First-principles data

Zr6N5 (C2/m); isotropic Eliashberg theory in r²SCAN; isotropic Migdal–Eliashberg critical temperature: 4.3 K
TlGeTaO5 (Pna21), temperature: 300; Boltzmann equation in PBEsol; mean relative phonon linewidth at 300 K (BTE, PBEsol): 4.49 %; coherence fraction κ_C/κ_L at 300 K (PBEsol, BTE): 65.23 %
Tm2O2(O2) (C2/m, monoclinic), temperature: 300; Boltzmann equation in the hybrid HSE06; HSE06 lattice thermal conductivity κ_lat at 300 K, averaged over x, y and z: 18.5 W/m·K; HSE06-BTE phonon thermal conductivity at 300 K, minimised over all directions: 16.25 W/m·K; max-to-min anisotropy ratio of the phonon thermal conductivity at 300 K from HSE06 BTE calculations: 1.21; average fractional linewidth Γ/ω at T = 300 K from the HSE06 phonon BTE: 1.27 %; off-diagonal share of the lattice thermal conductivity at 300 K in an HSE06 BTE calculation: 0.93 %
YAgTe2 (P-421m), temperature: 300; Boltzmann equation in r²SCAN+rVV10; direction-averaged lattice contribution to the thermal conductivity at 300 K from Boltzmann transport theory at the r2SCAN level: 1.14 W/m·K; lattice contribution to the thermal conductivity along the least conducting axis at 300 K, calculated by solving the BTE with the r²SCAN functional: 1.14 W/m·K; ratio of maximum to minimum directional lattice thermal conductivity at 300 K from the Boltzmann transport equation with the r2SCAN functional: 1.01; mean relative phonon linewidth at 300 K (BTE, r2SCAN): 4.61 %; r2SCAN BTE coherent share of κ_lat at 300 K: 14.47 %